DFT results

* SnHgAgCuTe4 [C2, no. 5]: WC (remark: doubtful: it includes the strain energy of another functional's geometry) ΔH_mix relative to Cu2HgSnTe4 (I-42m) and Ag2HgSnTe4 (I-42m) -2.040 meV atom⁻¹